zinc blende AlN with Ca on 4.17% of the cation sites and Ti on 4.17% of the cation sites (stress-free, one quasi-random Al44Ca2Ti2N48 cell) was studied in r²SCAN (remark: not checked against measurements), where its energy relative to the wurtzite phase equals 69.1 meV per formula unit.
A Si atom (in H2ISi; bonded to 2 H and I, and to Ge of the surface) of reacted SiH2I2 (split into H2ISi (on Ge and Si) and I (on Si)) on bare Si₀.₅Ge₀.₅(100) slab with surface dimers buckled in a p(2 × 2) pattern (areal coverage of 0.82 per square nanometer) was studied in r²SCAN ΔSCF on r²SCAN+rVV10 geometries (remark: its lab check passed, but had no case like this; one random arrangement of the alloy; other products may be lower; less sure, as electrons probably drifted into a level that the hole pulls down), where its core-level Si 2p3/2 binding energy (from the vacuum level of the adsorbate-free surface, calibrated to one measured line) equals 105.87 eV, its core-level Si 2p3/2 binding-energy shift (relative to the substrate's own line) equals 1.66 eV and its final-state (screening) part of the Si 2p3/2 shift (relative to the substrate's own line) equals 0.58 eV.